Simulation summary

Ba12Zn5In (space group Immm); DFT (r2SCAN); Ba 5d contribution to N(EF) in states per eV per Ba atom: 0.88; Zn 3d contribution to N(EF) in states per eV per Zn atom: 0.005; In 5s contribution to N(EF) in states per eV per In atom: 0.040; In 5p contribution to N(EF) in states per eV per In atom: 1.66
EuAl4 (space group I4/mmm); DFT (r2SCAN); NN Al–Al separation: 2.55 angstrom; minimum europium–aluminum bond distance d_min: 3.32 angstrom
Al2V4O9 (space group C2/c); r²SCAN+U; Vzz(Al): 0.53 ×10²¹ V/m²; ηQ(Al): 0.82; absolute value of the nuclear quadrupole coupling constant of aluminum: 1.89 MHz; highest zero-field quadrupole resonance frequency of the Al nuclei: 0.515 MHz
Sn6TeSe5 (space group C2/m); r²SCAN+rVV10; Sn 5s contribution to N(EF) in states per eV per Sn atom: 0.00; Sn 5p contribution to N(EF) in states per eV per Sn atom: 0.002; Te 5s contribution to N(EF) in states per eV per Te atom: 0.001; Te 5p contribution to N(EF) in states per eV per Te atom: 0.001; Se 4p contribution to N(EF) in states per eV per Se atom: 0.001
BaSrPdCu (space group R3m); r²SCAN+rVV10; reflectance (λ = 450 nm): 39 %; reflectance (λ = 550 nm): 43 %; reflectance (λ = 633 nm): 43 %; reflectance (λ = 650 nm): 45 %
Zr3Ni2IrZn3 (space group P-62m); DFT (r2SCAN); reflection dip wavelength λ_dip: 720 nm; reflectivity at the dip: 39 %
SrCd2Ga2 (space group I4/mmm); DFT (r2SCAN); shear modulus of elasticity: 33.1 GPa; Young's modulus: 82.1 GPa; Poisson ratio: 0.24; ρ: 6.41 g/cm³; K: 52.4 GPa; AU: 0.24
La2AgAl (space group P4/mmm); DFT (r2SCAN); shear modulus of elasticity: 24.5 GPa; Young's modulus: 63.4 GPa; Poisson ratio: 0.29; ρ: 6.20 g/cm³; K: 51.1 GPa; AU: 0.84
CaRh2Ga (space group P63/mmc); DFT (r2SCAN); Ca 3d contribution to N(EF) in states per eV per Ca atom: 0.18; Rh 4d contribution to N(EF) in states per eV per Rh atom: 0.56; Ga 4s contribution to N(EF) in states per eV per Ga atom: 0.059; Ga 4p contribution to N(EF) in states per eV per Ga atom: 0.28
C5H10 (space group P21/c); r²SCAN+rVV10; K/G: 1.53; vl: 4.14 km/s; shear sound velocity: 2.44 km/s; average sound velocity: 2.71 km/s; Debye characteristic temperature: 417 K; κ_min: 1.3 W/m·K
rock salt NdSb; r²SCAN+rVV10; reflectance (λ = 450 nm): 38 %; reflectance (λ = 550 nm): 38 %; reflectance (λ = 633 nm): 38 %; reflectance (λ = 650 nm): 38 %
Mo5CrGa2 (space group P-4m2); DFT (r2SCAN); CIE L*: 82; CIELAB a*: 0.00; b* value: 3; CIELAB chroma C*: 3